Calculated properties

[r2SCAN+rVV10 on r2SCAN geometries] Cu [Fm-3m, #225], cleavage along a (111) plane doped with Al at Cu sites, Al coverage of the plane 18.09 atoms nm⁻² or 1 per primitive 1×1 cell, no net cell charge, cleavage through a 2.06 Å interlayer gap (remark: the same calculation in r2SCAN missed its lab check): change in relaxed cleavage energy per aluminum atom (energy of segregation from the crystal to the cleaved surface, negative means embrittlement) = -0.25 eV, relative change in relaxed cleavage energy compared with the pristine crystal = -19.3 %
[r2SCAN on r2SCAN+rVV10 geometries] hydroxylated monoclinic HfO2(-111), with 2.3 terminal OH and 2.3 bridging OH per nm², O atom (in C3NiO3; bonded to C; one of 3 alike) of the adsorbed product of the step Ni(CO)4 → Ni(CO)3* + CO, coverage 0.76 per nm² (remark: the product may have lower forms; less sure, as electrons probably drifted into a level that the hole pulls down): Bader charge of O with the core hole (hole charge included) = -0.67 e, Bader electron gain ΔN of the adsorbate in response to core ionization (overestimates the transferred charge) = 0.21
[LDA on r2SCAN+rVV10 geometries] shorted metal-ferroelectric-metal structure of Pca2_1 ZrO2(001) with Ta-terminated TaN(111) as top and bottom electrodes, NaCl-type TaN strained onto a film of 8 cation planes, sharp-interface monodomain model, polarization relative to the cubic CaF₂-type structure (remark: not checked against measurements; an electrode reconstructed): through-thickness electric field in the film (positive along P, negative against it) = 3.9 MV/cm
[r2SCAN meta-GGA] wurtzite GaN [P63mc], Cd on Ga's site next to a vacancy of N, charge +2 (remark: such values missed their lab check, which had only other elements): average change in gallium 2p binding energy from its perfect-crystal value for 2 atoms 2.8 Å from the defect center (initial-state approximation) = 1.79 eV, initial-state Ga 2p core-level binding energy shift relative to the pristine crystal for an atom 2.9 Å from the defect center = 1.70 eV, initial-state Ga 2p core-level binding energy shift relative to the pristine crystal for an atom 3.8 Å from the defect center = 0.42 eV, average change in gallium 2p binding energy from its perfect-crystal value for 2 atoms 4.0 Å from the defect center (initial-state approximation) = 0.41 eV
[HSE06 hybrid DFT] CaF2 [Fm-3m, #225], point defect Co(i) (remark: a lower state may be missing; this method missed its lab check on levels): luminescence band width at 300 K for capture of a hole by the defect with charge +1 = 0.82 eV
[r2SCAN ΔSCF] corundum (Al2O3), C(O)–Zn(Al) center, charge +1, atom: Zn with 5 O at 1.86 to 2.32 Å and 1 C at 2.01 Å, part of the defect (remark: such values missed their lab check, which had only other elements): Zn 2p binding energy minus that of zinc substituting for aluminum in charge state -1 = 1.25 eV, initial-state Zn 2p binding-energy shift with respect to the Zn_Al defect with charge -1 = 1.81 eV, core-hole screening contribution to the Zn 2p binding-energy shift with respect to substitutional Zn_Al with charge -1 = -0.56 eV
[PBEsol (partly with r2SCAN force constants) + T-matrix] 3C-SiC, point defect O(C), defect charge +1, spin magnetic moment 1 μB (remark: not checked against measurements; the defect's scattering is probably a little low; a charged defect's resonance can depend on the cell's size; leaves out scattering by the defect's spin or reorientation): frequency of the lowest phonon-scattering resonance, sharp or broad, determined from scattering phase shifts = 5.6 THz
[r2SCAN meta-GGA] diamond-cubic Ge [Fd-3m], C on Ge's site next to N on Ge's site, at the measured lattice, charge -1, C3v symmetry, local vibrational mode: the 3rd highest of 3, shared by the defect's N and C (remark: a nearby empty level may soften the modes too much; the cell may be too small): harmonic vibrational wavenumber = 310 cm-1, vibrational wavenumber in the harmonic approximation using a cell with 64 sites and a single k point = 314 cm-1, ω_harm (¹²C → ¹³C at the defect's C) = 306 cm-1, localised-mode wavenumber in the harmonic approximation for ¹⁵N rather than ¹⁴N on the defect's N site = 309 cm-1
[r2SCAN+rVV10 on rev-vdW-DF2 geometries] bare tetragonal SrTiO3(001), SrO-ended, ordered monolayer of the phosphonic acid C10H6F17O3P (R-PO(OH)2 → RPO3H* + H*, R = 1H,1H,2H,2H-perfluorodecyl, H* on a surface anion), areal density 2.2 nm⁻², 2-molecule supercell (remark: this kind of calculation missed its lab check; such changes were mostly too negative; protons moved, so the layer isn't quite the equation's product; includes a rearrangement of the surface): coating-induced work function change Δφ from the vacuum level shift under flat-band conditions = 2.57 eV
[dielectric-dependent range-separated hybrid r2SCAN] Sn vacancy in freestanding monolayer 1T-SnSe2 (remark: the same atoms are lower as another defect; such values missed their lab check): E(+2/0) - E_VBM = 0.92 eV, E_CBM - E(+2/0) = 1.44 eV, Fermi-level position of the +2/0 charge-state transition, with the vacuum level as zero = -6.12 eV
[r2SCAN meta-GGA] interstitial oxygen near the interface of an Al2O3 layer on As-terminated In0.5Ga0.5As(001), 0.4 Å into the In0.5Ga0.5As from interface 1, the upper As-terminated (001) face of In0.5Ga0.5As against Al2O3, bonded to 3 Al at charge 0, bonded to 3 Al at charge -2, Fermi level at the VBM of In0.5Ga0.5As, against O2 molecules (remark: one site in one model; the defect moves or rebonds away from this site; its depth differs with its charge; not checked against measurements): ΔHf (q = -1) = -4.10 eV, ΔHf (q = -2) = -3.79 eV
[PW6B95-D3(BJ)//ωB97X-D3(BJ)] the gas-phase abstraction Sn(CH3)4 + OH → Sn(CH2)(CH3)3 + H2O: H(products) − H(reactants) at 298 K = -59.1 kJ/mol